| formula | space group | functional | result | observed |
|---|---|---|---|---|
| ordered SrAg2Sn1.5Ge0.5 | P-4m2 | DFT (r2SCAN) | reflectance (450 nm) 37 %; reflectance (550 nm) 45 %; reflectance (633 nm) 65 %; reflectance (650 nm) 67 % | - |
| clinopyroxene MgGeO3 | - | r2SCAN shifted to the HSE06 gap | refractive index at 589 nm (at 39° from c) 1.76; refractive index at 589 nm (along b) 1.76; refractive index at 589 nm (at 50° from a) 1.78 | MgGeO3 (phase not stated): refractive index = 1.741 (at 589 nm, least principal value) |